Q: What does r2SCAN give for Mg on In's site next to P on In's site in zinc-blende InP (space group F-43m) (charge -1) (remark: such values missed their lab check, which had only other elements; one k-point can split like atoms by about 0.3 eV)?
A: The initial-state chemical shift of the indium 3d binding energy for one atom 3.6 Å from the centre of the defect, referenced to the perfect lattice is -0.07 eV, the initial-state chemical shift of the phosphorus 2p binding energy for one atom 3.7 Å from the centre of the defect, referenced to the perfect lattice is -0.66 eV, the indium 3d initial-state core-level shift (CLS) in binding energy with respect to the pristine crystal, for the one atom with the lower value among 2 inequivalent types 4.1 Å from the center of the defect is -0.53 eV, the initial-state In 3d core-level binding energy shift relative to the pristine crystal for an atom 4.1 Å from the defect center (higher value of 2 inequivalent site types at that distance) is -0.19 eV, the phosphorus 2p initial-state core-level shift (CLS) in binding energy with respect to the pristine crystal, for the one atom with the lower value among 2 inequivalent types 4.1 Å from the center of the defect is -0.76 eV and the initial-state P 2p core-level binding energy shift relative to the pristine crystal for an atom 4.1 Å from the defect center (higher value of 2 inequivalent site types at that distance) is -0.25 eV.

Q: What does r2SCAN on HSE06 geometries give for a pair made of an interstitial hydrogen atom and aluminum replacing hafnium in o-HfO2 (space group Pca21) (charge +1, spin 1/2, about C1 symmetry, nucleus: O with 2 Hf at 2.04 to 2.13 Å and 1 O at 2.29 Å, with the most spin) (remark: a lower, rearranged state exists; the electron may be partly the host's own; in a test radical the isotropic part was over 25% off the all-electron value)?
A: The isotropic ¹⁷O HFCC is -74.6 MHz and the ¹⁷O dipolar hyperfine coupling T (A∥ = a_iso + 2T) is -90.6 MHz.

Q: What does r2SCAN+rVV10 give for a C atom (bonded to 3 H and Si; one of 3 alike) of intact adsorbed SiMe3(OMe) on adsorbate-free cubic-phase TaN(100) with structural distortion (coverage 0.65 per nm²) (remark: the thin slab distorts; the surface is metastable, as it has a lower form; at best metastable, as a reacted form is lower)?
A: The carbon–hydrogen bond length is 1.09 Å, the carbon–silicon bond length is 1.87 Å and the vertical offset Δz from the highest non-H atom of the pre-adsorption surface is 4.3 Å.

Q: What does LC-ωPBE-D3(BJ)/SMD//B3LYP-D4 with no outer waters give for [Ce(H2O)8]^3+ + NO2^- <=> [Ce(NO2)(H2O)7]^2+ + H2O (aqueous) (ligand, in any protonation state: nitrite) (remark: the same calculation in ωB97M-V/SMD missed its lab check; the method's mean absolute error on like measurements is 10.4 log units)?
A: The log10 of the stability constant at 25 °C is 5.1.

Q: What does HSE06 on r2SCAN geometries give for an O atom (bonded to 3 In and 1 Zn; 3.76 Å from the defect) at an O vacancy holding one H (charge -1; as H on metal; the missing O was bonded to 1 In and 2 Zn; nearest metals Zn at 1.9 Å, Zn at 2.0 Å, In at 2.4 Å, In at 2.7 Å and Zn at 2.8 Å) in amorphous In-Ga-Zn oxide (In:Ga:Zn = 5:1:6) (remark: such values missed their lab check; a learned potential made the glass; metals trap two of the electrons, and in HSE06 such forms are almost never as stable as charge +1)?
A: The oxygen-17 quadrupolar coupling C_Q is 1.33 MHz.

Task: estimate the r2SCAN result for platinum replacing aluminum in AlN (net spin 2 μB at charge +1 and 3 μB at charge 0) (remark: such values missed their lab check).
Answer: emission FWHM at 0 K for electron capture in charge state +1 0.46 eV and spectral width of the emission at T = 0 K (h⁺ capture, initial q = 0) 0.41 eV

Q: What does TASK give for substitutional N_Si near the interface of HfO2 with an Si(001) substrate (2.1 Å into the Si from interface 1, the upper (001) face of Si against HfO2) (remark: one site in one model; shallow levels aren't counted; includes a wider rearrangement of the stack; its depth differs with its charge)?
A: The preferred charge state for a Fermi level at the Si valence-band edge is 1 e and the stable charge state at the Si CBM is -1 e.

Q: What does binary-encounter-Bethe (BEB) theory on Hartree-Fock orbitals with an ωB97M-V threshold give for gaseous Cu(MeCp)2 (name: bis(methylcyclopentadienyl)copper) (remark: not checked against measurements; its ionization threshold is unsure)?
A: The total electron impact ionisation cross-section at 8 eV is 0.154 Å², the total electron impact ionisation cross-section at 10 eV is 1.37 Å², the total electron impact ionisation cross-section at 12 eV is 2.86 Å², the total electron impact ionisation cross-section at 15 eV is 5.27 Å², the total electron impact ionisation cross-section at 20 eV is 11.0 Å² and the total electron impact ionisation cross-section at 30 eV is 19.5 Å².

Q: What does optB86b-vdW on r2SCAN geometries give for substitutional osmium in W (space group Im-3m) (remark: not checked against measurements)?
A: The heat of solution of Os from bulk osmium is 0.79 eV.

Task: estimate the result of a mean-field microkinetic model on optB88-vdW//rev-vdW-DF2 (worse than guessing on published processes) for Co grown on Co(0001) by thermal ALD from cobaltocene and O3 (doses: 10 Pa for 2 s then 100 Pa for 10 s, with 5 s purges) (remark: this model missed its lab check; the growth of metal is probably false, as such processes give oxides; the model has no sink for the precursor's carbon, so any that stays limits growth; no growth of Co, with solid Co3O4 favoured; that may be false, as this functional puts deposition too far uphill).
Answer: net growth per cycle (GPC) of Co at 100 °C 0.00 atoms/nm² and net growth per cycle (GPC) of Co at 200 °C 0.00 atoms/nm²

Task: estimate the HSE06 result for an O vacancy near the interface of orthorhombic HfO2(100) on amorphous SiO2 (2.1 Å into the amorphous SiO2 from interface 2, at a site bonded to 2 Si) (remark: one site in one model; this method missed its lab check).
Answer: a_iso (29Si, atom with the most spin, q = +1) -230.2 MHz

Q: What does HSE06 ΔSCF on r2SCAN+rVV10 geometries give for an S atom (in C4H9S; bonded to C, and to Zr of the surface; accepting an H bond from O) of reacted BuSH (split into C4H9S (on Zr) and H (on O)) on bare monoclinic ZrO2(-111) (coverage 0.75 per nm²) (remark: not checked against measurements; other products may be lower)?
A: The core-level S 2p3/2 binding-energy shift (relative to S bonded to H and C in gaseous BuSH) is -2.67 eV.

Q: What does PW6B95-D3(BJ)//ωB97X-D3(BJ) give for the initial complex of RuF5 with Al(C2H5)3 on the gas-phase ligand-exchange pathway to Ru(C2H5)F4 + Al(C2H5)2F (quartet) (remark: not checked against measurements)?
A: The enthalpy relative to the separated reactants at 298 K is -277.2 kJ/mol.

Q: What does RPBE give for Mo diffusion along the coincidence interface of Ru(0001) with O-terminated α-quartz SiO2(0001) (matched at 13:4 surface cells, rotated by 13.9°, SiO2 strained by -0.9% and -0.9%) (remark: the same calculation in r2SCAN missed its lab check; an idealized interface; metastable, as the host can rebuild around the defect)?
A: The energy of interstitial or interstitialcy Mo above the most favourable Mo configuration there is 0.85 eV.

Task: estimate the r2SCAN+rVV10//rev-vdW-DF2 result for IrCp(CO) adsorbed on Ir(100) (remark: the same calculation in rev-vdW-DF2 missed its lab check; an adsorbate's ring lies on the surface, and has nearly left its metal).
Answer: formation energy (reference phases: Ir(s), CH4(g), H2O(g), H2(g)) 5.28 eV

Task: estimate the PBEsol result for ZrO2:Ti (12.5 cat%) in the monoclinic P21/c phase (clamped to the polar phase's (111) plane at +2% biaxial strain, in its own lowest orientation, one quasi-random Zr28Ti4O64 cell) (remark: not checked against measurements; the polar phase is strongly distorted).
Answer: energy referenced to the polar Pca21 film -17.8 meV per formula unit